Computed values

1. strontium-doped Hf0.5Zr0.5O2 in the polar Pca2_1 phase, Sr on 6.25% of cation sites with compensating V_O on 3.12% of O sites, (111) film at -2% biaxial strain, one quasi-random Hf15Zr15Sr2O62 cell, uniform polarization reversal with oxygen crossing the cation planes, through Pbcm: HSE06 on r²SCAN+rVV10 geometries (remark: not checked against measurements) ΔEsw (switching barrier) 141.9 meV per formula unit
2. rhombohedral Bi2Se3 (R-3m), interstitial N: r²SCAN+rVV10 with HSE06 band edges (remark: a lower state may be missing; a further charge may be stable; this method missed its lab check) lower limit of the stable charge states -1 e
3. amorphous In-Ga-O with In:Ga = 2:1, O atom (bonded to 2 In and 1 Ga; 3.87 Å from the defect) (the higher in coupling of 2 such) at interstitial H (charge +1; as a hydroxyl; nearest metals In at 2.5 Å, In at 2.6 Å, In at 2.7 Å, In at 2.7 Å and Ga at 3.2 Å): HSE06 on r²SCAN geometries (remark: such values missed their lab check; a learned potential made the glass; the sign means little, as η is near 1) ¹⁷O C_Q 4.54 MHz
4. monoclinic gallium oxide, Zn-C pair (ZnGa–CO), charge 0, spin 1/2, on the Ga site with 4 O at a mean 1.84 Å and the O site with 3 Ga at a mean 1.87 Å, about C1 symmetry, nucleus: C with 1 O at 1.46 Å, 2 Ga at 1.99 to 2.00 Å and 1 Zn at 2.15 Å, part of the defect and with the most spin: PBEsol on HSE06 geometries ¹³C isotropic hyperfine parameter a_iso 62.8 MHz, b(¹³C) (where A∥ = a + 2b) 57.9 MHz, spin-up minus spin-down electron count in the atom's Voronoi cell 0.579 electrons
5. wurtzite Al0.67Sc0.33N co-doped with Zn (4.17% of cation sites) and Hf (4.17% of cation sites), stress-free, one quasi-random Al28Sc16Hf2Zn2N48 cell, uniform polarization reversal through the layered hexagonal structure: DFT-r2SCAN (remark: the same calculation in r2SCAN+rVV10 missed its lab check; real films switch at far lower fields) intrinsic Ec from the steepest slope of the path (forward) 10.5 MV/cm, backward-switching intrinsic Ec, from the steepest gradient of the energy–polarization path 9.8 MV/cm
6. subsurface interstitial B under the Mo(100) surface, 1.3 B atoms/nm², most stable site up to 2.15 Å deep: BEEF-vdW on rescaled rev-vdW-DF2 geometries (remark: the same calculation in rev-vdW-DF2 missed its lab check on pure metals; a host atom moved far off its site; metastable, as a structure with a displaced host atom lies lower) E_abs(B) vs. BH3(g) − 3/2 H2(g) (exothermic if < 0) -0.57 eV, energy relative to adsorbed B 1.54 eV
7. ZnTe (F-43m), P on Te's site next to a vacancy of Zn, in its lowest form at each charge: DFT-r2SCAN (remark: not checked against measurements) defect relaxation volume in charge state -1 at EF = E_VBM -13.3 Å³, relaxation volume in charge state -1 with the Fermi level at the conduction band minimum -29.5 Å³, lower bound over defect orientations of the formation energy change per unit tensile biaxial strain in the (001) plane, charge -1, Fermi level at VBM -1 meV/%, (dE_f/dε_∥)_max over orientations, (001) biaxial strain, tension positive, q = -1, EF = E_VBM 116 meV/%, strain derivative of the defect formation energy for uniaxial stress along [110] (tensile strain positive), charge state -1, EF at the VBM, minimum over defect orientations -10 meV/%, max ∂E_form/∂ε for [110] uniaxial stress, tension positive, maximum taken over orientations, charge state q = -1, εF = VBM 79 meV/%
8. Mo at the Ir/TiN coincidence phase boundary with (111) planes facing each other and N-terminated TiN, one solute atom per 1.02 nm², matched at 16:13 surface cells, rotated by 13.9°, TiN strained by 0.8% and 0.8%: DFT-PBEsol (remark: the same calculation in r2SCAN missed its lab check; an idealized interface, with no sites tried inside the TiN) Rice-Wang embrittlement energy per solute atom, signed negative for embrittlers and positive for cohesion enhancers, solute ending up on the Ir fracture surface 0.14 eV
9. titanium diboride (TiB2) (P6/mmm), interstitial Ta diffusion: DFT-r2SCAN (remark: not checked against measurements; may not be converged with the cell's size) highest saddle-point energy along the Ta diffusion path relative to bulk Ta 15.34 eV
10. unfunctionalized GaN(10-10), ordered monolayer of the thiol C2H6S (R-SH → RS* + H*, R = ethyl, H* on a surface anion), 3.04 molecules per nm², 1 per cell: BEEF-vdW on rev-vdW-DF2 geometries (remark: not checked against measurements) average reaction energy per adsorbate (uncoated surface and gas as reference, negative = favourable) -2.57 eV
11. Si diffusion in fcc Rh along the Σ3 (111) symmetric tilt grain boundary with tilt axis [1-10]: RPBE (remark: the same calculation in r2SCAN missed its lab check) Q along [1-10] (formation + migration) 2.40 eV, Q along [11-2] (formation + migration) 2.40 eV, minimum activation energy over directions, referenced to bulk diffusion -0.21 eV, activation energy of the triple product sδD_gb minus that of bulk diffusion (easiest direction) -0.27 eV
12. amorphous Ga-Zn-O with Ga:Zn = 5:1, O atom (bonded to 2 Ga and 1 Zn; 3.75 Å from the defect) at an O vacancy holding one H (charge -1; as H on metal; the missing O was bonded to 3 Ga; nearest metals Ga at 1.8 Å, Ga at 1.8 Å, Ga at 2.5 Å, Ga at 3.4 Å and Ga at 3.7 Å): DFT-r2SCAN (remark: not checked against measurements; a learned potential made the glass; metals trap two of the electrons; without the cell's charged background, about 0.2 eV higher per unit of positive charge; with the core hole its sign may differ) initial-state oxygen 1s core-electron binding energy minus its mean value in the film without defects -0.21 eV, initial-state ΔBE(O 1s) vs. the same atom without the defect -0.21 eV
13. cubic diamond (carbon), Sn-vacancy complex (VC–SnC), net spin 2 μB at charge 0 and 1 μB at charge -1: DFT-HSE06 generalised configuration coordinate offset ΔQ between the 0 and -1 charge states 0.18 amu^½ Å, largest atom displacement on changing charge state, 0/-1 0.01 Å
14. hydroxylated m-ZrO2(001) with 7.5 bridging OH/nm², band of the bend of OH bonded to two Zr (the highest in wavenumber of 3 such; 2 modes per cell) at the reacting site before the step O-H* + HfCl4 → O-HfCl3* + HCl, 1.1 nm² cell: rev-vdW-DF2 (remark: not checked against measurements) integrated IR absorption intensity per cell, polarised along the surface normal 3.9 km/mol
15. amorphous In-Ga-O with In:Ga = 1:2, O atom (bonded to 1 In and 2 Ga at 1.85 to 2.09 Å), defect-free, quenched sample 7: DFT-r2SCAN (remark: such values missed their lab check; a learned potential made the glass) ¹⁷O C_Q 6.14 MHz, electric field gradient asymmetry parameter 0.41
16. iridium oxide (IrO2) (P42/mnm), Ga diffusion by exchange with a vacancy, on Ir's site, paired with a vacancy of Ir: DFT-r2SCAN (remark: this method missed its lab check) diffusion activation energy at constant vacancy concentration 4.82 eV
17. Ni2Al3 (P-3m1), Fe migration by the vacancy mechanism, on Ni's site, paired with a vacancy of Ni: optB86b-vdW on r²SCAN geometries transition-state iron magnetic moment 0 μ_B
18. chlorine interstitial (Cl_i) in a-In-Ga-Zn-O with In:Ga:Zn = 10:1:1, at a site where it rests at charge -1 as a chloride ion, with Cl bonded to In at 2.64 Å, In at 2.72 Å, In at 2.94 Å, Fermi level at the conduction band minimum, against ½Cl2: HISS (remark: a learned potential made the glass; not checked against measurements; one site in one model; includes a lasting rearrangement of the glass) E^f (q = -1) -1.35 eV
19. Ta(110) whose terrace holds 0.8 Cl atoms per nm², etch step *Ta + *Cl → TaCl(g) (the Ta is an adatom, and takes Cl from the terrace), 1.23 nm² cell: r²SCAN+rVV10 (remark: not checked against measurements; a higher saddle may lie on the way) Ea 0.82 eV, activation energy of the reverse reaction, measured from the adsorbed products 0.21 eV
20. amorphous In-Ga-Zn oxide (In:Ga:Zn = 2:3:1), O atom (bonded to 1 In and 2 Ga; 2.72 Å from the defect) at interstitial H (charge -1; as H on metal; nearest metals Ga at 1.6 Å, In at 1.9 Å, Ga at 2.9 Å, In at 3.3 Å and Ga at 3.4 Å): DFT-r2SCAN (remark: not checked against measurements; a learned potential made the glass; usually not the lowest form at this charge; includes a lasting rearrangement of the glass; without the cell's charged background, about 0.2 eV higher per unit of positive charge; with the core hole its sign may differ) initial-state oxygen 1s core-electron binding energy minus its mean value in the film without defects -0.55 eV, initial-state ΔBE(O 1s) vs. the same atom without the defect -0.05 eV
21. cubic yttrium oxide (Ia-3), N-Hf pair (NO–HfY), in its lowest form at each charge: DFT-r2SCAN (remark: not checked against measurements) defect relaxation volume in charge state +1 at EF = E_VBM -5.3 Å³, relaxation volume in charge state +1 with the Fermi level at the conduction band minimum -1.0 Å³
22. antipolar orthorhombic (Pbca) HfO2 with La on 12.5% of the cation sites and compensating vacancies on 3.12% of the O sites, with the dopants filling adjacent cation planes in turn, normal to the polar phase's a axis, stress-free, Hf28La4O62 cell: DFT-PBEsol (remark: not checked against measurements) energy difference from the polar Pca2_1 phase, E − E(Pca2_1) -18.8 meV per formula unit
23. gallium arsenide (GaAs), H-S pair (H_i–S_As), net spin 0 μB at charge +2 and 1 μB at charge +1, in a metastable form at charge +2: DFT-r2SCAN (remark: one charge is never the lowest (negative U); the pair isn't bound at some charges; such values missed their lab check) E_rel (q = +2, from the q = +1 geometry) 0.65 eV, Huang–Rhys factor on the q = +2 potential energy surface, starting from the q = +1 structure 23, effective phonon energy at charge +2, +2/+1 configuration coordinate 29 meV, E_rel (q = +1, from the q = +2 geometry) 0.56 eV, Huang–Rhys factor on the q = +1 potential energy surface, starting from the q = +2 structure 23, effective phonon energy at charge +1, +2/+1 configuration coordinate 25 meV
24. clean Al(111), Cl atom (in Cl2HSi; bonded to Si) of reacted SiHCl3 (split into Cl2HSi (on Al) and Cl (on Al)), coverage 0.91 per nm²: PBEsol ΔSCF on r²SCAN+rVV10 geometries (remark: not checked against measurements; other products may be lower) Cl 2p3/2 binding energy shift relative to Cl bonded to Si in gas-phase SiHCl3 (work function of the adsorbate-free surface added) -3.18 eV
25. clean Pt(111), ordered monolayer of the thiol C11H25NS (R-SH → RS* + ½ H2, R = 11-aminoundecyl), 5 molecules per nm², 1 per cell: r²SCAN+rVV10 on rev-vdW-DF2 geometries (remark: this kind of calculation missed its lab check; such changes were mostly too negative) coating-induced work function change -2.83 eV
26. amorphous In-Ga-O with In:Ga = 1:5, O atom (bonded to 1 In and 3 Ga; to 1 In and 2 Ga without the defect; 3.80 Å from the defect) at an O vacancy (charge 0; the missing O was bonded to 4 Ga; nearest metals Ga at 1.5 Å, Ga at 2.0 Å, Ga at 2.3 Å, Ga at 2.4 Å and Ga at 3.3 Å): LAK on r²SCAN geometries (remark: such values missed their lab check; a learned potential made the glass) ¹⁷O C_Q 1.71 MHz
27. S/Au(100) with 0.7 S atoms nm⁻² adsorbed on the originally clean surface, reaction S(g) → S(surface), 1.34 nm² cell: rev-vdW-DF2//r²SCAN+rVV10 (remark: r2SCAN+rVV10 missed its lab check) cumulative average reaction energy up to this coverage, starting from zero -3.77 eV
28. the reaction Rh(CH2CHCH2)(CO)2* → Rh(CO)2* + CH2CHCH2* on Al/Rh-terminated RhAl(110) precovered with 15.8 Al per nm², 1.01 nm² cell: harmonic transition-state theory on optB88-vdW//rev-vdW-DF2 (remark: the same calculation in rev-vdW-DF2 missed its lab check on clean surfaces' barriers; the surface itself rearranges; DFT didn't follow the whole path; the saddle is mainly another motion than the bond's breaking; may be too fast, as any rise to the separated fragments isn't counted) log10 of the forward rate coefficient in s⁻¹ at 200 °C 10.5, log10 of the forward rate coefficient in s⁻¹ at 300 °C 11.0, log10 of the forward rate coefficient in s⁻¹ at 400 °C 11.4, log10 of the reactive sticking coefficient at 300 °C 0.0
29. amorphous In3GaZn2O8 capped with amorphous Al2O3, Zn atom (bonded to 4 O at 1.92 to 2.26 Å; 2.6 Å from the defect's centre; 0.9 Å into the amorphous In3GaZn2O8 from the interface) at an O vacancy (charge +2; 0.4 Å into the amorphous Al2O3 from the interface) in a stack: HSE06 ΔSCF (remark: atoms' shifts narrowly missed their lab check; one small model of the interface; includes a wider rearrangement of the stack) Zn 2p CLS vs. the same atom with the defect absent 0.26 eV
30. silicon (Si), Cl-Ge pair (Cl_i–Ge_Si), net spin 0 μB at charge +1 and 1 μB at charge 0: DFT-r2SCAN (remark: the pair isn't bound at some charges; depends on the cell's size; such energies were too low in their lab check) vertical excitation energy from the defect level to the CBM, initial charge state 0 0.06 eV, vertical emission energy for radiative hole capture at charge state 0 0.72 eV, vertical optical ionization energy, hole to the valence band, initial charge state +1 0.76 eV
31. the reaction CHNH2* → CHNH* + H* on Al/Cu-terminated η2-CuAl(001) (axes b < c < a): RPBE//rev-vdW-DF2 (remark: not checked against measurements) surface reaction energy ΔE, each adsorbate in its own cell -0.21 eV
32. protonolysis reaction SiH2I2(g) + CH3SH(g) → SiH2ISCH3(g) + HI(g): PBE0-D3(BJ)//ωB97X-D3(BJ) (remark: the same calculation in ωB97M-V missed its lab check on activation energies; part of the path wasn't followed, so the barrier may be higher) H(TS) − H(separated reactants) at 298 K on the singlet (S = 0) surface 47.7 kJ mol⁻¹